Simulation summary

With r2SCAN+U, we obtain for Cs3Mg2PuBr9 (P-3m1) a 4p-projected electron count per Br site in the occupied bands of 5.6 and a band center ε_4p − E_VBM of occupied Br states of -5.03 eV.